DFT results

Crystal, Space group, Case, Functional, Remark, Highest zone-center phonon frequency [cm⁻¹]
SrMgS2O8, R-3, +3% biaxial strain in the (0001) plane, PBEsol, without LO-TO splitting, 1146
Pd5Mg, No. 65, ε_biax = +1.2% in the (001) plane, HSE06, without LO-TO splitting, 252
BAl3Sb4, No. 160, P = 1 GPa, r²SCAN, without LO-TO splitting, 550
GeSe2, Fdd2, -, MACE-MPA-0 (machine-learned potential), without LO-TO splitting, 287
Cu2NiMn, No. 139, -, HSE06, without LO-TO splitting, 257
Ta3VMo2, P4/mmm, -, MACE-MPA-0 (machine-learned potential), without LO-TO splitting, 221
Ti2As3S, No. 99, -, PBEsol, without LO-TO splitting, 320
AlGaAsSb, No. 160, +3% shear deformation between [11-20] and [0001], PBEsol, without LO-TO splitting, 357
cadmium silicon arsenide, No. 115, -, vdW-DF2, without LO-TO splitting, 351
PbSnGe2Te6, No. 149, ε_biax = -0.5% in the (0001) plane, LDA, without LO-TO splitting, 269
GaIn4P4As, No. 119, P = 1 GPa, PET-OMAD-S (machine-learned potential), without LO-TO splitting, 337
Al2In2SbAs3, No. 115, -0.75% strain applied along the [001] axis, LDA, without LO-TO splitting, 353
TiCoZn, Cmcm, -, HSE06, without LO-TO splitting, 312
SnPd, No. 194, -, LDA, without LO-TO splitting, 229
tantalum disilicide, No. 70, +6.75% shear deformation between [100] and [001], HSE06, without LO-TO splitting, 469
ordered Si0.1Ge0.9, No. 119, -, r²SCAN, without LO-TO splitting, 398
Ba3ZnO, Pm-3m, on the lattice of Ca3ZnO, SevenNet-0 (machine-learned potential), without LO-TO splitting, 255
CdPb2Se3, No. 164, -, PBEsol, without LO-TO splitting, 153
PtLaGe3, No. 107, -, HSE06, without LO-TO splitting, 243
Y2Si3, Fdd2, -, PBEsol, without LO-TO splitting, 339
Heusler AlCu2Ti, -, +1.5% strain applied along the [110] axis, EAM (force field), without LO-TO splitting, 261
Al2B2AsBi3, No. 5, same cell size and shape as Ga2B2AsBi3, PBEsol, without LO-TO splitting, 559
Rb2CsI3, No. 164, -, r²SCAN, without LO-TO splitting, 89
CdHgZn2Se4, P3m1, +4.5% shear strain between [11-20] and [1-100], r²SCAN, without LO-TO splitting, 226